We ran LDA on MgAl2CGe (space group P3m1) (+2.4% strain applied along the [0001] axis) and found that its cell volume per atom is 15 Å³ per atom.